clean InP(110), etch step *In + *PH2 + HF(g) → *In-F + PH3(g) (HF turning PH2 into PH3; once the site has reacted with 2 HF), lateral cell size: 1.47 nm²; r2SCAN+rVV10 (remark: the saddle covers only a later part of the step; charges from the smooth valence density); Bader charge on the reacting P in the TS 0.54 e; Bader charge on the reacting F in the TS -0.82 e; Bader charge on the reacting H in the TS 0.76 e